DFT results

- B19 PtTi: PET-OMat (a learned potential that was trained on PBE), at its own relaxed structure and not DFT's energy of formation -0.9 eV/atom
- perovskite MgKF<sub>3</sub> (Pm-3m): r2SCAN0 energy of formation -3.7 eV/atom
- As2O5 (P212121): LAK energy of formation -1.2 eV/atom; vs lab value: formation enthalpy -924.9 kJ/mol (orthorhombic, 298.15 K)
- half-Heusler NiHoSb: DFT (PBEsol) energy of formation -1.0 eV/atom
- Os<sub>2</sub>Sc (P6<sub>3</sub>/mmc): optB86b-vdW energy of formation -0.4 eV/atom
- Ni<sub>13</sub>Nd<sub>3</sub>B<sub>2</sub> (P6/mmm): optB88-vdW energy of formation -0.4 eV/atom
- spinel V<sub>2</sub>MnO<sub>4</sub>: vdW-DF-cx energy of formation -2.1 eV/atom
- β-GaLiO<sub>2</sub>: r2SCAN meta-GGA energy of formation -2.2 eV/atom